formula & symmetry & case & theory & remark & result \\
\hline
orthorhombic zirconium tungsten phosphate & - & Al substitutional on Zr & r2SCAN with HSE06 band edges & further charges may be stable & full width at half maximum of the emission band at 300 K for electron capture at charge 0 0.87 eV \\
α-quartz silica & - & As substitutional on Si & HSE & - & photoluminescence linewidth at 300 K for recombination of a valence-band hole with the defect in charge state 0 1.06 eV \\
Ba2MgAs2 & Cmc21 & As vacancy defect, at (0, 0.44, 0.8), Wyckoff 4a & r2SCAN+rVV10 with HSE06 band edges & - & full width at half maximum of the emission band at 300 K for electron capture at charge +2 0.26 eV \\
cadmium silicon phosphide chalcopyrite & - & Co substitutional on Cd & r2SCAN with HSE06 band edges & - & photoluminescence linewidth at 300 K for recombination of a valence-band hole with the defect in charge state -1 0.25 eV \\
ordered Ga0.5Al0.5P & R3m & P on the Ga site & r2SCAN with HSE06 band edges & - & photoluminescence linewidth at 300 K for recombination of a valence-band hole with the defect in charge state +1 0.31 eV \\
monoclinic Cu2SiS3 & - & S self-interstitial & r2SCAN with HSE06 band edges & further charges may be stable & photoluminescence linewidth at 300 K for recombination of a valence-band hole with the defect in charge state -2 0.29 eV \\
SrCuInS3 & P21/m & vanadium substitutional on Cu & r2SCAN with HSE06 band edges & - & photoluminescence linewidth at 300 K for recombination of a valence-band hole with the defect in charge state +1 0.37 eV \\
MgZnSe2 & Pmn21 & Li on Mg's site & r2SCAN+rVV10 with HSE06 band edges & further charges may be stable & full width at half maximum of the emission band at 300 K for electron capture at charge 0 0.40 eV \\
Cd8Te7Se & F-43m & Se on Cd's site, site 16e at 0.13 0.13 0.13 & DD-RSH-CAM & further charges may be stable & full width at half maximum of the emission band at 300 K for electron capture at charge +1 0.39 eV \\
CaMg(AsO4)F & C2/c & Li substitutional on Mg & r2SCAN with HSE06 band edges & further charges may be stable & full width at half maximum of the emission band at 300 K for electron capture at charge 0 0.82 eV \\
CaAl2Si2-type BaMg2As2 & P-3m1 & As vacancy & r2SCAN+rVV10 with HSE06 band edges & further charges may be stable & full width at half maximum of the emission band at 300 K for electron capture at charge +2 0.33 eV \\
InAl4Sb5 & Imm2 & Co on In's site & r2SCAN+rVV10 with HSE06 band edges & - & photoluminescence linewidth at 300 K for recombination of a valence-band hole with the defect in charge state -2 0.19 eV \\
ordered Mg0.75Hg0.25S & Pmn21 & S self-interstitial & r2SCAN with HSE06 band edges & further charges may be stable & photoluminescence linewidth at 300 K for recombination of a valence-band hole with the defect in charge state -2 0.44 eV \\
aluminum fluoride & Cmcm & Li interstitial defect & r2SCAN with HSE06 band edges & - & photoluminescence linewidth at 300 K for recombination of a valence-band hole with the defect in charge state 0 0.63 eV \\
CuPN2 & I-42d & Mn substitutional on Cu & r2SCAN with HSE06 band edges & - & photoluminescence linewidth at 300 K for recombination of a valence-band hole with the defect in charge state 0 0.49 eV \\
cation-ordered wurtzite Zn3WN4 & - & W self-interstitial & r2SCAN with HSE06 band edges & - & photoluminescence linewidth at 300 K for recombination of a valence-band hole with the defect in charge state +1 0.40 eV \\
Mg2Pt3O8 & C2/m & Cl substitutional on O, 4i site at (0.4, 0, 0.63) & r2SCAN with HSE06 band edges & further charges may be stable & photoluminescence linewidth at 300 K for recombination of a valence-band hole with the defect in charge state 0 0.41 eV \\
alpha-zirconium tungstate & - & H interstitial defect & r2SCAN with HSE06 band edges & - & photoluminescence linewidth at 300 K for recombination of a valence-band hole with the defect in charge state 0 0.68 eV \\
potassium triniobate & Cmcm & Cl substitutional on O, 8f site at (0, 0.43, 0.56) & r2SCAN with HSE06 band edges & further charges may be stable & photoluminescence linewidth at 300 K for recombination of a valence-band hole with the defect in charge state 0 0.62 eV \\
wurtzite gallium arsenide & P63mc & Ga on the As site & r2SCAN with HSE06 band edges & - & photoluminescence linewidth at 300 K for recombination of a valence-band hole with the defect in charge state -2 0.21 eV \\
Ca2TiSnSi2O10 & P-1 & interstitial H & r2SCAN with HSE06 band edges & further charges may be stable & photoluminescence linewidth at 300 K for recombination of a valence-band hole with the defect in charge state 0 0.72 eV \\
RbSmO2 & R-3m & C substitutional on O & r2SCAN with HSE06 band edges & further charges may be stable & full width at half maximum of the emission band at 300 K for electron capture at charge +1 0.55 eV \\
ordered Hf0.5Zr0.5O2 & P-1 & O vacancy defect, 2i site at (0.43, 0.17, 0.34) & HSE & further charges may be stable & photoluminescence linewidth at 300 K for recombination of a valence-band hole with the defect in charge state +1 0.68 eV \\
Ca3Ga2N4 & C2/c & Ca on Ga's site & r2SCAN with HSE06 band edges & further charges may be stable & full width at half maximum of the emission band at 300 K for electron capture at charge 0 0.50 eV \\
ScTiSbO6 & P-31c & Si substitutional on Sb & r2SCAN with HSE06 band edges & - & full width at half maximum of the emission band at 300 K for electron capture at charge 0 0.71 eV \\
ZnAu2F8 & P21/c & Zn vacancy defect & r2SCAN with HSE06 band edges & further charges may be stable & full width at half maximum of the emission band at 300 K for electron capture at charge -1 0.50 eV \\
ordered Mg0.25Cd0.25Zn0.5Se & I-42m & Cr substitutional on Mg & r2SCAN+rVV10 with HSE06 band edges & - & full width at half maximum of the emission band at 300 K for electron capture at charge +1 0.30 eV \\
Ba2CaAl2P4 & C2/m & vanadium substitutional on Al & r2SCAN+rVV10 with HSE06 band edges & - & full width at half maximum of the emission band at 300 K for electron capture at charge +1 0.30 eV \\
PtP2O6 & Pmna & S on O's site, site 8i at 0.11 0.26 0.83 & r2SCAN with HSE06 band edges & - & full width at half maximum of the emission band at 300 K for electron capture at charge +1 0.55 eV \\
Ca4P6O19 & P-1 & Ca vacancy, site 2i at 0.19 0.01 0.63 & r2SCAN with HSE06 band edges & further charges may be stable & full width at half maximum of the emission band at 300 K for electron capture at charge -1 0.97 eV \\
yttrium carbodiimide & C2/m & N self-interstitial & r2SCAN with HSE06 band edges & - & photoluminescence linewidth at 300 K for recombination of a valence-band hole with the defect in charge state -1 0.62 eV \\
Al2Se3 & Cc & Be on Al's site, site 4a at 0 0.08 0 & r2SCAN+rVV10 with HSE06 band edges & further charges may be stable & full width at half maximum of the emission band at 300 K for electron capture at charge 0 0.35 eV \\